formula  symmetry  functional  remark  result
Er₅Rh₂B₈  P3̄m1, trigonal  DFT-r2SCAN  4f levels left out  calculated electronic band gap 0.0 eV
LuNiIn₂  Cmcm, orthorhombic  DFT-r2SCAN  -  mean atomic volume 20 Å³ per atom
Ca2Mo3O8  R3m  DFT-HSE06  -  calculated smallest valence-to-conduction band separation at the same k-point 2.25 eV; crystal density 5.16 g/cc; energy above the lowest-energy combination of other phases -5 meV/atom
ZnBeTe₂  R3m, rhombohedral  DFT-r2SCAN  -  calculated electronic band gap 2.2 eV